r2SCAN+rVV10 run on freestanding HfO₂ membrane with (1̄11) faces and 5 cation layers, derived from the monoclinic P21/c polymorph, adsorbate density 6 H₂O/44 Å² on each face (remark: this method missed its lab check) finished: specific surface energy (mean of both faces, relative to the crystal and free H2O at 0 K) = -0.9 J m-2, average adsorption energy E_ads per H₂O molecule, referenced to the clean slab (negative if favourable) = -1.109 eV
r2SCAN on r2SCAN+rVV10 geometries run on polar o-phase (Pca21) ZrO₂ (011) film with 8 layers of metal ions and vacuum on both sides, c as the polar axis, biaxial strain of -3%, OH⁻/H⁺ adsorbed on the positive/negative polar surfaces, 1 each per 36 Å² (remark: not checked against measurements; it may have no barrier to the lower form; only metastable) finished: specific surface energy (mean of both faces, relative to the equally strained crystal and free H2O at 0 K) = 1.1 J m-2, energy relative to the bulk monoclinic (P21/c) phase without strain and free H2O at 0 K = 424.6 meV per cation
LDA on r2SCAN+rVV10 geometries run on polar o-phase (Pca21) Hf₀.₅Zr₀.₅O₂ (111) film with 4 layers of metal ions and vacuum on both sides, P along c, Hf and Zr ordered on alternate planes, F⁻ adsorption on the positive side and F-for-O substitution on the negative side, 1 of each per 45 Å² (remark: not checked against measurements) finished: specific surface energy (mean of both faces, relative to the crystal and free HF and H2O at 0 K) = 1.0 J m-2, energy with respect to the bulk monoclinic (P21/c) phase and isolated HF and H₂O molecules at 0 K = 396.2 meV per cation, relative energy of the parent bulk polymorph, referenced to bulk monoclinic P21/c = 43.3 meV per cation, reaction energy ΔE_r of the bare film with HF, releasing H₂O, per pair of charges placed on the faces (negative if exothermic) = -3.208 eV, vacuum level offset ΔE_vac (positive polar face minus negative polar face) = 0.33 eV